Calculated properties

| Formula | Space group | System | Method | Remark | Result |
|---|---|---|---|---|---|
| Zn at the Σ11 (332)[1-10] symmetric tilt grain boundary in fcc Cu | - | substituting on the most compressed Cu site, one solute atom per 1.20 nm² | r2SCAN meta-GGA | this method missed its lab check | energy of the segregated solute minus that of the solute on a substitutional site in bulk Cu 0.02 eV |
| H-covered (0001) surface of InN | - | reaction H* → H(g) (desorption of a radical) at a surface In atom, 75% H coverage of the top-layer atoms, lateral cell area 1.30 nm² | RPBE//r2SCAN+rVV10 | not checked against measurements | desorption energy 2.33 eV |
| a-SiOCN (11 at.% H, Si40O40N18C10H14 supercell) | - | reaction Si-C + HCl → Si-Cl + H-C of one molecule with one Si-C bond, at one 1.98 Å bond picked for a low product, with the attacked Si bonded to 2 O, 1 N and 1 C, and the leaving C to 2 H and 2 Si at angles of 97°, 109° and 140° to the bond, at the transition state | r2SCAN+rVV10 | the glass is a bond-switching model; other bonds change too | net charge on the attacked Si by Bader partitioning 3.00 e; AIM charge on the departing carbon atom -1.17 e; Bader charge on the Cl atom of the molecule -0.55 e; AIM charge on the hydrogen atom being transferred 0.33 e |
| HfZrO4 | Pc | Sr on Hf's site, net spin 1 μB at charge +1 and 0 μB at charge 0 | HISS | the same atoms are lower as another defect; such values missed their lab check | vertical emission energy for radiative capture of an electron by the defect in charge state +1 3.76 eV |
| the reaction HCOOH* → COOH* + H* on Mo(110) precovered with 1.7 (CH3)3CN per nm² | - | 1.75 nm² cell | rev-vdW-DF2 | this method missed its lab check on clean surfaces' barriers | barrier height from the adsorbed reactant to the transition state 0.35 eV; Ea,rev (from separately adsorbed products) 0.89 eV |
| Hf on Zn's site near the interface of amorphous HfO2 on amorphous InGaZn4O7 | - | 2.1 Å into the amorphous InGaZn4O7 from interface 1, at a site bonded to 4 O, Fermi level at the VBM of amorphous InGaZn4O7, against hcp Hf and hcp Zn | HSE06 hybrid DFT | one site in one model; not converged with the cell's size; a hybrid's energy for a metal is a doubtful reference; not checked against measurements | formation energy (q = +2) -10.74 eV |
| Si4O5N2 on Si(001) | - | O atom (bonded to 2 Si at 1.61 to 1.64 Å with an angle of 152°; 3.4 Å from the defect's centre; 0.6 Å into the amorphous Si4O5N2 from the interface) at an O vacancy with added H (charge +1; 0.1 Å into the Si from the interface) in a stack | PBEsol ΔSCF on HSE06 geometries | atoms' shifts narrowly missed their lab check; one small model of the interface | change in the same atom's O 1s binding energy on introducing the defect 0.58 eV; O 1s core-level shift in the initial-state approximation, with respect to the same atom in the absence of the defect 0.65 eV; final-state contribution to the O 1s core-level shift relative to the same atom without the defect -0.07 eV |
| bixbyite indium sesquioxide | - | Ti_In-O_i, C1 geometry, q = +1 | HSE06 at r2SCAN's lattice | - | O-O bond distance at the defect site 1.430 angstrom |
| IGZO | R3m, rhombohedral | point defect Ti_Zn, ordered approximant, net defect charge +2 e, 1×10²⁶ defects/m³, e-ph scattering omitted | r2SCAN + T-matrix and Boltzmann transport | this method missed its lab check on dopants that give free carriers; the defect's scattering is probably a little low; the real, disordered material conducts heat much less well | lattice thermal conductivity along the c axis at 300 K 15.5 W/m-K |
| a-Ga-Zn-O (cation ratio Ga:Zn = 1:1) | - | Zn atom (bonded to 4 O; 3.90 Å from the defect) at an O vacancy (charge +2; the missing O was bonded to 2 Ga and 1 Zn; nearest metals Ga at 2.0 Å, Ga at 2.4 Å, Zn at 2.7 Å, Ga at 3.5 Å and Ga at 3.7 Å) | r2SCAN meta-GGA | not checked against measurements; a learned potential made the glass; without the cell's charged background, about 0.2 eV higher per unit of positive charge; with the core hole its sign may differ | ΔEB(Zn 1s, initial state) with respect to the pristine-film Zn average -0.12 eV; initial-state ΔBE(Zn 1s) vs. the same atom without the defect -0.10 eV |
| gaseous BeI | - | name: beryllium monoiodide | binary-encounter-Bethe (BEB) theory on G0W0 levels//ωB97X-D3(BJ) | not checked against measurements | electron-impact total ionization cross section (TICS) at 10 eV 0.217 Å²; electron-impact total ionization cross section (TICS) at 12 eV 1.12 Å²; electron-impact total ionization cross section (TICS) at 15 eV 2.81 Å²; electron-impact total ionization cross section (TICS) at 20 eV 4.85 Å²; electron-impact total ionization cross section (TICS) at 30 eV 6.99 Å²; electron-impact total ionization cross section (TICS) at 50 eV 7.92 Å² |
| silanol-terminated SiO2 (α-cristobalite, (101) face) with 4.9 single ≡Si–OH sites per nm² | - | O atom (in C2CoNO3; bonded to C; one of 2 alike) of the adsorbed product of the step Co(CO)3(NO) → Co(CO)2(NO)* + CO, adsorbate coverage of 0.61 per nm² | r2SCAN ΔSCF on r2SCAN+rVV10 geometries | its lab check passed, but had no case like this; the product may have lower forms | EB(O 1s) (adsorbate-free surface E_vac = 0, calibrated to one experimental line) 539.09 eV; EB(O 1s) − EB(substrate O 1s) 1.11 eV; initial-state component of the O 1s binding energy shift with respect to the substrate line 1.50 eV; final-state contribution to the O 1s core-level shift relative to the substrate peak -0.39 eV |
| reaction Ir(EtCp)(chd)* → Ir(EtCp)* + chd* on Ir(111) precovered with 7.4 O per nm² | - | 1.61 nm² cell, chd: 1,3-cyclohexadiene | harmonic transition-state theory on r2SCAN+rVV10//rev-vdW-DF2 | the same calculation in rev-vdW-DF2 missed its lab check on clean surfaces' barriers; includes a transfer of charge that depends on the cell, and is probably overstated; an adsorbed state may be short-lived; DFT didn't follow the whole path; may be too fast, as any rise to the separated fragments isn't counted | lg(k_fwd/s⁻¹) at 200 °C -0.3; lg(k_fwd/s⁻¹) at 300 °C 1.9; lg(k_fwd/s⁻¹) at 400 °C 3.4 |
| cubic Y2O3 | Ia-3 | N on O's site next to Si on Y's site, charge 0, C1 symmetry, local vibrational mode: the 3rd highest of 4 | PBEsol at r2SCAN's lattice | its lab check passed, but had no case like this | harmonic vibrational frequency 669 1/cm |
| β-gallia | - | Al_Ga-Zn_Ga, charge +1, spin 1, on the Ga site with 4 O at a mean 1.84 Å and the Ga site with 6 O at a mean 2.00 Å, about C1 symmetry, nucleus: Zn with 4 O at 1.85 to 2.02 Å, part of the defect, 2.02 Å from the atom with the most spin | HSE06 hybrid DFT | the isotropic part lacks core polarization | smallest-magnitude principal value of the ⁶⁷Zn hyperfine tensor -10.9 MHz; middle ⁶⁷Zn A-tensor principal value (ordered by magnitude) -12.5 MHz; ⁶⁷Zn principal hyperfine coupling constant (largest in magnitude) -13.2 MHz |
| chlorine transfer from cyclo[CH(SiCl3)CHCHCHCH]* to the mixed Mo–Si-terminated tetragonal MoSi2(110) surface, giving cyclo[CH(SiCl2)CHCHCHCH]* + Cl* | - | - | optB88-vdW//rev-vdW-DF2 | the same calculation in rev-vdW-DF2 missed its lab check; the barrier may be far too high, as the path may not begin at the reactant's lowest pose; DFT didn't follow the whole path; the saddle is mainly another motion than the bond's breaking | barrier height from the adsorbed reactant to the transition state 0.49 eV; saddle-point energy with respect to the gaseous reactant -1.28 eV |
| amorphous HfO2 on monolayer WSe2 | - | Hf atom (bonded to 4 O at 1.94 to 2.16 Å, 1 H at 2.17 Å and 1 Se at 3.26 Å; bonded to the added H; 1.5 Å into the amorphous HfO2 from the interface) at an O vacancy with added H (charge +1; 1.9 Å into the amorphous HfO2 from the interface) in a stack | r2SCAN ΔSCF on HSE06+D3(BJ) geometries | atoms' shifts narrowly missed their lab check; one small model of the interface; the frozen core made Hf's shifts 21% too large in test molecules | Hf 4f BE shift (reference: mean peak position inside the amorphous HfO2, defect absent) 0.39 eV |
| the first intermediate in the aqueous cleavage of the Si-Ge bond of SiH2(GeH3)-GeH3 (a cluster model of SiGe) by HF | - | 6 further explicit waters, etchant at 1 mol/L, associative path; at this point: adduct | B3LYP-D4/C-PCM | - | Si–Ge_LG distance (LG: leaving group) 2.508 angstrom; new Si–F bond length 1.950 angstrom; ∠(new bond, bond to LG) 176 ° |
| gas-phase formation of MoO(C2H5)F3 and Zn(C2H5)F from MoOF4 and Zn(C2H5)2 via ligand exchange | - | - | ωB97X-D3(BJ) | - | entropy of reaction at 298 K and 1 bar 2.5 J/(mol K); change in zero-point energy on reaction 1.8 kJ/mol |
| shorted metal-ferroelectric-metal structure of Pca2_1 HfO2(001) with Mo(110) as top and bottom electrodes | - | 8 cation planes thick, bcc Mo strained to fit the film, abrupt single-domain model, polarization counted from cubic fluorite, with 1/2 O removed and 1/2 N added for each outermost cation at its top interface | TASK on r2SCAN+rVV10 geometries | not checked against measurements | Δ[(φn,top + φn,bottom)/2] between polarization states (up − down) -0.62 eV |
| CrO2Cl2 + SiH2Cl2 → CrO(SiH2ClO)Cl3 (addition, gas phase) | - | - | r2SCAN-D4//ωB97X-D3(BJ) | not checked against measurements; part of the path wasn't followed, so the barrier may be higher | enthalpy of the singlet transition state relative to the separated reactants at 298 K 93.6 kJ/mol |
| clean mixed-dimer InP(001)-(2×4) surface | - | reaction CCl4(g) → CCl3* + Cl* (dissociative adsorption; CCl3 goes to the P atom and Cl to the In atom) at the two atoms of one dimer (bare In and bare P), 2.77 nm² surface cell | RPBE//r2SCAN+rVV10 | not checked against measurements | adsorption energy prior to reaction, negative for binding 0.12 eV; energy of the product relative to the separated reactants -1.46 eV |
| cubic boron monoarsenide | - | point defect Co_i, 1 × 10^20 defects per cm^3, each with charge +1 and 2 unpaired electrons, no phonon scattering by free carriers | r2SCAN + T-matrix and Boltzmann transport | this method missed its lab check on dopants that give free carriers; leaves out scattering by the defect's spin or reorientation | lattice thermal conductivity at 300 K with a boundary scattering length of 20 nm 17.6 W/m-K; lattice thermal conductivity at 300 K with a boundary scattering length of 100 nm 43.7 W/m-K; lattice thermal conductivity at 300 K with a boundary scattering length of 1000 nm 84.8 W/m-K |
| a-In-Zn-O (cation ratio In:Zn = 1:1) | - | 36 Zn atoms, sample 6, generated by quenching, no defect introduced | r2SCAN meta-GGA | such values missed their lab check; a learned potential made the glass | average magnitude of the ⁶⁷Zn quadrupole coupling constant C_Q over all Zn atoms 22.3 MHz; magnitude of the ⁶⁷Zn quadrupole coupling constant C_Q averaged over the 30 atoms with 4 O nearest neighbors 23.3 MHz; magnitude of the ⁶⁷Zn quadrupole coupling constant C_Q averaged over the 5 atoms with 5 O nearest neighbors 19.5 MHz |
| O interstitial near the amorphous Al2O3/amorphous In3GaZn2O8 interface | - | in a-In3GaZn2O8 2.4 Å from interface 1, nearest neighbours 2 Ga + 1 O when q = +2, 2 Ga + 1 Zn when q = -2 | HSE06 hybrid DFT | one site in one model; the defect moves or rebonds away from this site; not converged with the cell's size; its depth differs with its charge; this method missed its lab check | U_eff = E(q+1) + E(q−1) − 2E(q) at q = -1 -1.32 eV |
| Ta2N | P-31m | Ar trapped at a vacancy of N, the lowest of the inequivalent N sites | r2SCAN meta-GGA | not checked against measurements; the lowest interstitial has a host atom off its site, which may take a high barrier to reach; in the undisturbed crystal it would dissolve less, bind to vacancies more strongly and perhaps move faster | log10 of the vacancy-to-host-atom ratio at which half of the argon is trapped at 100 °C -17.3; log10 of the vacancy-to-host-atom ratio at which half of the argon is trapped at 400 °C -9.9; log10 of the vacancy-to-host-atom ratio at which half of the argon is trapped at 800 °C -6.5 |
| TiN(100) slab, initially bare, with S surface coverage of 5.6 atoms per square nanometre | - | 0.71 nm² surface cell | rev-vdW-DF2//r2SCAN+rVV10 | a rebuilt layer, which a real surface needn't reach | E_vac − EF 5.99 eV; work function change relative to the unmodified surface 2.81 eV |
| Si(100)-(2×1), with one OH and one H on each dimer, and every OH on the same side of the row | - | band of the Si-O stretch of O bonded to Hf and Si (mixed with the Hf-O stretch of O bonded to Hf and Si; one mode per cell) at the reacting site before the step O-H* + O-HfCl3* → (O)2HfCl2* + HCl (earlier: HfCl4 binds at O-H and loses Cl as HCl), 1.2 nm² cell | rev-vdW-DF2 | - | average length of the bonds undergoing the stretching vibration 1.668 angstrom |
| Ru(0001) surface with a 1/4 ML p(2×2) oxygen adlayer in hcp hollow sites | - | Hf atom (in C13H17HfO; bonded to O and 10 C, and to O of the surface) of reacted Hf(MeCp)2Me(OMe) (split into C13H17HfO (on O) and CH3 (on Ru)), adsorbate coverage of 0.57 per nm² | PBEsol ΔSCF on r2SCAN+rVV10 geometries | not checked against measurements; other products may be lower; less sure for a transition metal in a compound | core-level Hf 4f7/2 binding-energy shift (relative to Hf bonded to O and 11 C in gaseous Hf(MeCp)2Me(OMe), after adding the adsorbate-free surface's work function) 0.48 eV |
| amorphous In-Ga-Zn oxide (In:Ga:Zn = 2:3:1) | - | Zn atom (bonded to 4 O; 3.24 Å from the defect) at an O vacancy (charge +2; the missing O was bonded to 2 Ga and 1 Zn; nearest metals Zn at 2.2 Å, In at 2.5 Å, Ga at 2.7 Å, Ga at 3.0 Å and Zn at 3.2 Å) | HSE06 on r2SCAN geometries | such values missed their lab check; a learned potential made the glass | ⁶⁷Zn quadrupole coupling constant (C_Q) -26.1 MHz |
| wurtzite GaN | P63mc | As on N's site next to Fe on Ga's site, charge +1, spin 2, about C3v symmetry, nucleus: Ga with 4 N at 1.94 to 1.95 Å, 3.25 Å from the atom with the most spin, mean of 6 alike | DD-PBE0 on HSE06 geometries | may be spin-contaminated | e²qQ/h for ⁶⁹Ga -5.71 MHz; net unpaired spin inside the atomic Voronoi polyhedron 0.011 electrons |
| a-Ga-Zn-O (cation ratio Ga:Zn = 2:1) | - | O atom (bonded to 3 Ga; to 4 Ga without the defect; 1.96 Å from the defect) at interstitial H (charge -1; as a hydroxyl; nearest metals Zn at 2.2 Å, Zn at 2.5 Å, Ga at 2.5 Å, Ga at 2.7 Å and Ga at 2.7 Å) | HSE06 on r2SCAN geometries | such values missed their lab check; a learned potential made the glass; the structure isn't a minimum in HSE06; metals trap two of the electrons; includes a lasting rearrangement of the glass | oxygen-17 quadrupolar coupling C_Q 4.25 MHz |